At the r2SCAN level, the WSi2–TaN–WSi2 sandwich (electrodes: C11b (110), interlayer: N-terminated NaCl-structure (111), 7 atomic planes) (listed from the bottom up, matched at 3:7:3 surface cells, strained by up to 3.4%, each crystal's close-packed rows turned from the last one's by 19° then 19°) (remark: an idealized interface; a layer is distorted or partly rebuilt) shows a min. Ta-W interatomic distance, TaN/WSi2 (top interface) of 3.37 angstrom.